First-principles data

crystal & space group & method & result \\
\hline
Ta2O3(SeO4)2 & R-3m, rhombohedral & r²SCAN+rVV10 & compression modulus 66 GPa \\
Ag4ZnIn2 & C2/m & r²SCAN & D(E_F) 0.27 per eV per atom \\
SrTi2O5 & C2, monoclinic & r²SCAN & pressure derivative of the band gap -13.7 meV/GPa; calculated dE_g/d ln V 1.82 eV; calculated V(∂E_g^dir/∂V) 1.92 eV; incompressibility K 133 GPa \\
ZnBeTe2 & P-4m2, tetragonal & r²SCAN+rVV10 & elastic stiffness C11 105 GPa; elastic stiffness C12 22.0 GPa; elastic stiffness C13 41.8 GPa; elastic stiffness C33 87.7 GPa; elastic stiffness C44 41.2 GPa; elastic stiffness C66 22.0 GPa \\
Ba2PdPt4In3 & P-4m2 & r²SCAN & volume-normalized absorption cross section of a small nanosphere in water (400–700 nm) 24 μm²/μm³; volume-normalized absorption cross section of a small nanosphere in water (700–1350 nm) 7.1 μm²/μm³ \\
Hf2CuZn3 & Fmmm, orthorhombic & r²SCAN & DOS at the Fermi level (SOC included) 0.67 per eV per atom; cohesive energy E_c including the spin-orbit interaction 3.62 eV atom⁻¹ \\
BaTb2PdO5 & P4/mbm & r²SCAN & compression modulus 148 GPa \\
Sr3LaCu2O8 & Amm2, orthorhombic & r²SCAN & bare intraband plasma frequency ħω_p 3.42 eV; minimum unscreened plasma energy over polarizations 0.86 eV; energy of the lowest-lying plasmon 3.05 eV; spectral width of the transmission window above the plasmon 0.00 eV; fraction of incident sunlight absorbed by an opaque specimen 56 %; daylight transmittance of a 10 nm film 64 % \\
Cr2RuC & R3m & r²SCAN & cell volume per atom 10.7 A^3/atom \\
6H-perovskite NaBa3Ir2O9 & - & r²SCAN & average QTAIM charge of Na 0.88 e; average QTAIM charge of Ba 1.63 e; average QTAIM charge of Ir 2.05 e; average QTAIM charge of O -1.10 e \\
LaSc2Rh & P4/mmm, tetragonal & r²SCAN & E_form -0.48 eV atom⁻¹ \\
ErIr3B2 & P6/mmm, hexagonal & r²SCAN & bare intraband plasma frequency ħω_p 4.40 eV; minimum unscreened plasma energy over polarizations 3.33 eV; energy of the lowest-lying plasmon 22.11 eV; fraction of incident sunlight absorbed by an opaque specimen 44 %; daylight transmittance of a 10 nm film 23 %; hyperbolic bandwidth 0.00 eV \\